Computed values

Crystal, Symmetry, System, Theory, Remark, Result
YBiO4 (yttrium bismuth oxide), P21/c, at 600 K, r2SCAN meta-GGA, -, lattice thermal conductivity 1.6 W/(m K); isotopically pure lattice thermal conductivity 1.6 W/(m K); lattice thermal conductivity in 100 nm grains 1.4 W/(m K); lattice thermal diffusivity 0.56 mm²/s; isochoric heat capacity 2.90 MJ/(m³ K); heat capacity weighted anharmonic linewidth percent of frequency 5.6
Zn4MnOS4, Cm, at 600 K, r2SCAN meta-GGA, -, frequency below which heat is carried in 100 nm grains (50%) 57 cm-1; frequency below which heat is carried in 100 nm grains (90%) 136 cm-1
SrLaAgTe2Se, Cmcm, at 300 K, r²SCAN+rVV10, -, frequency below which heat is carried (50%) 33 cm-1; frequency below which heat is carried (90%) 94 cm-1
AgAlSnSe4 (silver aluminum tin selenide), I-4, -, r²SCAN+rVV10, -, vibrational free energy (50 K) 28 meV/atom; vibrational free energy (100 K) 22 meV/atom; vibrational free energy (200 K) -2 meV/atom; vibrational free energy (298 K) -37 meV/atom; vibrational free energy (600 K) -187 meV/atom; vibrational free energy (1000 K) -446 meV/atom
Cu2CdSiTeSe3, Cm, electrons, r²SCAN+SOC, "The undoped crystal's own electrons and holes change the coefficient by 10 μV/K or more up to 10¹⁸ per cm³ at 900 K, and the second set's often at heavier doping and lower temperature too. Those values hang on the gap, and on giving electrons and holes the same relaxation time. r2SCAN usually makes a gap too narrow. HSE06 gives these bands a gap of 1.28 eV", "highest power factor over relaxation time (with a coefficient of at least 100 microvolt per K, 300 K) 1.2 ×10¹⁰ W/(m K² s); highest power factor over relaxation time (with a coefficient of at least 100 microvolt per K, 600 K) 5.0 ×10¹⁰ W/(m K² s); highest power factor over relaxation time (with a coefficient of at least 100 microvolt per K, 900 K) 17 ×10¹⁰ W/(m K² s)"
AsTeS2, P1, -, r²SCAN and r²SCAN+rVV10, -, static dielectric constant 9.4
BaDy2PdO5, P4/mbm, -, r2SCAN meta-GGA, -, rms displacement along one axis at 298 K (Ba) 0.082 Å; rms displacement along one axis at 298 K (Dy) 0.064 Å; rms displacement along one axis at 298 K (Pd) 0.058 Å; rms displacement along one axis at 298 K (O) 0.088 Å
Y3SbO7, Cmcm, -, r2SCAN meta-GGA, -, rms displacement along one axis at 298 K (Y) 0.073 Å; rms displacement along one axis at 298 K (Sb) 0.050 Å; rms displacement along one axis at 298 K (O) 0.083 Å
ZnSeO4, Cmcm, -, r2SCAN meta-GGA, -, mean on site force constant (Zn) 128 N/m; mean on site force constant (Se) 923 N/m; mean on site force constant (O) 265 N/m
GeSi2As3, C2/m, -, r²SCAN+rVV10, -, rms displacement along one axis at 0 K (Ge) 0.042 Å; rms displacement along one axis at 0 K (Si) 0.050 Å; rms displacement along one axis at 0 K (As) 0.043 Å
Ag2ZnGeS4, Pmn21, -, r2SCAN meta-GGA, -, volume 21.5 Å³/atom
Mg3(BO3)(OH)3, P63/m, holes, HSE06+SOC, "The holes are so heavy that they may hop rather than move in bands, which the calculation assumes", Seebeck coefficient at 300 K (doping 1e+18 per cm³) 886 μV/K; Seebeck coefficient at 300 K (doping 1e+19 per cm³) 688 μV/K; Seebeck coefficient at 300 K (doping 1e+20 per cm³) 489 μV/K; Seebeck coefficient at 300 K (doping 1e+21 per cm³) 291 μV/K
cobalt antimonate (CoSb2O6), P-31m, at 300 K, r²SCAN+U, -, cubic forces at classical thermal displacements percent of harmonic 12; four phonon percent of heat carrying phonons scattering 5; tunnelling percent of conductivity 2
Ba2SrHf2O7 (barium strontium hafnium oxide), I4/mmm, mobile electrons, r²SCAN+SOC, -, Seebeck coefficient at 600 K (doping 1e+18 per cm³) -672 μV/K; Seebeck coefficient at 600 K (doping 1e+19 per cm³) -474 μV/K; Seebeck coefficient at 600 K (doping 1e+20 per cm³) -279 μV/K; Seebeck coefficient at 600 K (doping 1e+21 per cm³) -90 μV/K
Ag2CuAsO4, P1, -, r2SCAN meta-GGA, signs depend on the cell's orientation, piezoelectric stress coefficient (e11) -0.24 C/m²; piezoelectric stress coefficient (e12) -0.20 C/m²; piezoelectric stress coefficient (e13) -0.31 C/m²; piezoelectric stress coefficient (e14) 0.41 C/m²; piezoelectric stress coefficient (e15) -0.02 C/m²; piezoelectric stress coefficient (e16) -0.14 C/m²
ZnGaAlTeSe3, P1, -, r²SCAN+rVV10 and r²SCAN, signs depend on the cell's orientation, piezoelectric stress coefficient (e11) -0.04 C/m²; piezoelectric stress coefficient (e12) -0.03 C/m²; piezoelectric stress coefficient (e13) -0.02 C/m²; piezoelectric stress coefficient (e14) 0.07 C/m²; piezoelectric stress coefficient (e15) 0.04 C/m²; piezoelectric stress coefficient (e16) -0.01 C/m²
KAu(SO4)2, C2/c, mobile electrons, r²SCAN+SOC, "The electrons are so heavy that they may hop rather than move in bands, which the calculation assumes", Seebeck coefficient at 300 K (doping 1e+18 per cm³) -766 μV/K; Seebeck coefficient at 300 K (doping 1e+19 per cm³) -567 μV/K; Seebeck coefficient at 300 K (doping 1e+20 per cm³) -369 μV/K; Seebeck coefficient at 300 K (doping 1e+21 per cm³) -172 μV/K
K2MnP2S6, P21/c, -, r²SCAN+rVV10 and HSE06, -, strongest infrared line 596 cm-1; strongest infrared line's intensity 798 km/mol; total infrared intensity 2933 km/mol; highest polar longitudinal frequency 643 cm-1
intermetallic Au2Al, Pnma, -, r2SCAN meta-GGA, without LO-TO splitting, highest zone-center phonon 306 cm-1
K2SrNb6Cl18 (potassium strontium niobium chloride), R-3, -, r2SCAN meta-GGA, -, vibrational free energy (50 K) 34 meV/atom; vibrational free energy (100 K) 30 meV/atom; vibrational free energy (200 K) 11 meV/atom; vibrational free energy (298 K) -18 meV/atom; vibrational free energy (600 K) -150 meV/atom; vibrational free energy (1000 K) -383 meV/atom
C7H2Ag2O6, C2/c, mobile electrons, HSE06+SOC, "The electrons are so heavy that they may hop rather than move in bands, which the calculation assumes", Seebeck coefficient at 300 K (doping 1e+18 per cm³) -777 μV/K; Seebeck coefficient at 300 K (doping 1e+19 per cm³) -578 μV/K; Seebeck coefficient at 300 K (doping 1e+20 per cm³) -380 μV/K; Seebeck coefficient at 300 K (doping 1e+21 per cm³) -182 μV/K
silver bismuth tungstate (AgBiW2O8), C2/m, -, r2SCAN meta-GGA, has imaginary modes; without LO-TO splitting, highest zone-center phonon 914 cm-1
MnFe2F8 (manganese iron fluoride), I-42m, -, HSE06 hybrid DFT, -, electronic permittivity 2.81; refractive index 1.68; birefringence 0.050; reflectance below the gap 0.064; electronic polarisability 11.3 Å³ per formula unit
quadruple perovskite Cs4Bi2MnCl12, -, -, r²SCAN+U+rVV10, -, rms displacement along one axis at 0 K (Cs) 0.054 Å; rms displacement along one axis at 0 K (Bi) 0.037 Å; rms displacement along one axis at 0 K (Mn) 0.049 Å; rms displacement along one axis at 0 K (Cl) 0.071 Å
bismuth scandate (BiScO3), R3c, mobile electrons, r²SCAN+SOC, -, Seebeck coefficient at 300 K (doping 1e+18 per cm³) -553 μV/K; Seebeck coefficient at 300 K (doping 1e+19 per cm³) -356 μV/K; Seebeck coefficient at 300 K (doping 1e+20 per cm³) -173 μV/K; Seebeck coefficient at 300 K (doping 1e+21 per cm³) -50 μV/K
Lu3AlO6 (lutetium aluminum oxide), Cmc21, at 300 K, r2SCAN meta-GGA, -, frequency below which heat is carried in 100 nm grains (50%) 67 cm-1; frequency below which heat is carried in 100 nm grains (90%) 287 cm-1
intermetallic PrAgSn, P63mc, mobile electrons, r²SCAN+SOC, "The undoped crystal's own electrons and holes change the coefficient by 10 μV/K or more up to 10²¹ per cm³ at 300 K, up to 10²¹ at 600 K and up to 10²¹ at 900 K, and the second set's often at heavier doping and lower temperature too. Those values hang on the overlap, and on giving electrons and holes the same relaxation time. r2SCAN can close a real gap. In the DFT code and without spin-orbit coupling, HSE06 gives these bands no gap", Seebeck coefficient at 300 K (doping 1e+18 per cm³) -21 μV/K; Seebeck coefficient at 300 K (doping 1e+19 per cm³) -21 μV/K; Seebeck coefficient at 300 K (doping 1e+20 per cm³) -22 μV/K; Seebeck coefficient at 300 K (doping 1e+21 per cm³) -24 μV/K
zinc phosphorus triselenide (Zn2P2Se6), R-3, mobile electrons, r²SCAN+SOC, -, Seebeck coefficient at 900 K (doping 1e+18 per cm³) -506 μV/K; Seebeck coefficient at 900 K (doping 1e+19 per cm³) -316 μV/K; Seebeck coefficient at 900 K (doping 1e+20 per cm³) -178 μV/K; Seebeck coefficient at 900 K (doping 1e+21 per cm³) -121 μV/K
AlSiP, P3m1, mobile electrons, r²SCAN+SOC, -, Seebeck coefficient at 600 K (doping 1e+18 per cm³) -592 μV/K; Seebeck coefficient at 600 K (doping 1e+19 per cm³) -394 μV/K; Seebeck coefficient at 600 K (doping 1e+20 per cm³) -207 μV/K; Seebeck coefficient at 600 K (doping 1e+21 per cm³) -80 μV/K
rubidium chlorate (RbClO3), R3m, -, r2SCAN meta-GGA, -, rms displacement along one axis at 0 K (Rb) 0.055 Å; rms displacement along one axis at 0 K (Cl) 0.053 Å; rms displacement along one axis at 0 K (O) 0.078 Å
Ba2CaC6O6N6, R-3, -, r2SCAN meta-GGA, -, highest phonon frequency 1579 cm-1; highest longitudinal phonon frequency at gamma 1579 cm-1; mean phonon frequency 646 cm-1; Debye temperature of the mean phonon frequency 1240 K; widest phonon gap 161 cm-1; zero point energy 120.2 meV/atom
U3TiGe5 (uranium titanium germanide), P63/mcm, -, DFT (PBEsol), -, resistivity at 300 K 88.0 μΩ cm